DFT results

formula	symmetry	functional	result
RbTlBe₂F₈	C2/m	DFT (r2SCAN)	electron effective mass m_e* along the b direction 1.1 mₑ; electron effective mass along [100] 1.4 mₑ; electron effective mass perpendicular to the ab plane 4.6 mₑ
MgMnAs₂O₇	P2₁/c	r²SCAN+U	electron effective mass at 2° from the normal to the ab plane 0.39 mₑ; electron effective mass along a direction 2° from [100] 0.44 mₑ; electron effective mass m_e* along the b direction 0.45 mₑ
CsAlP₂SeS₆	C2	r²SCAN+rVV10	electron effective mass m* along a direction tilted 10° from the reciprocal axis a* 0.88 mₑ; electron effective mass m_e* along the b direction 1.9 mₑ; effective electron mass at 10° to the c direction 3.2 mₑ
CaNi₂RuO₆	R3	r²SCAN+U	in-plane electron effective mass m*_ab 18 mₑ; effective mass of electrons along the crystallographic c axis 3.9 mₑ
CrHP2O7·7H2O	P-1	r²SCAN+U+rVV10	electron effective mass along a direction 20° from [100] 25 mₑ; electron effective mass at 21° from the normal to the ab plane 40 mₑ
Cs2Bi2NpS6	C2/m	r²SCAN+rVV10	electron effective mass along [100] 9.9 mₑ
Na₃LaAc₂Te₆	C2/m	r²SCAN+rVV10	electron mass 18° off the [101] direction 0.46 mₑ; electron effective mass m_e* along the b direction 0.48 mₑ; electron mass 23° off the [10−1] direction 0.52 mₑ
CsTl(HF₂)₂	I422	DFT (r2SCAN)	in-plane electron effective mass m*_ab 1.2 mₑ; effective mass of electrons along the crystallographic c axis 1.7 mₑ
Tl₂RuCl₂F₄	P-1	DFT (r2SCAN)	electron mass 5° off the [011] direction 8.9 mₑ; electron mass 6° off the [110] direction 42 mₑ
LiGdMnO₃	Cmcm	r²SCAN+U	effective mass of electrons along the crystallographic c axis 0.25 mₑ; electron effective mass along [100] 0.28 mₑ
Mg₂CdPuO₆	R3	DFT (r2SCAN)	effective mass of electrons along the crystallographic c axis 8.1 mₑ
Hg₃Ta₂(SO₄)F₁₀	Fdd2	r²SCAN+rVV10	electron effective mass m_e* along the b direction 0.58 mₑ; electron effective mass along [100] 0.71 mₑ; effective mass of electrons along the crystallographic c axis 35 mₑ
NaLiRuCl₆	P-31c	DFT (r2SCAN)	in-plane electron effective mass m*_ab 20 mₑ; effective mass of electrons along the crystallographic c axis 14 mₑ
RbK₂CuF₈	P2/m	DFT (r2SCAN)	electron effective mass m_e* along the b direction 19 mₑ
TlCaMnCl₅	C2/c	r²SCAN+U+rVV10	electron effective mass at 16° from the normal to the ab plane 0.89 mₑ; electron effective mass along a direction 16° from [100] 1.7 mₑ; electron effective mass m_e* along the b direction 5.5 mₑ
C₈H₂Br₄S₂	C2/c	r²SCAN+rVV10	effective mass of electrons along the crystallographic c axis 0.60 mₑ; electron effective mass m_e* along the b direction 7.7 mₑ; effective mass of electrons normal to the (100) plane 48 mₑ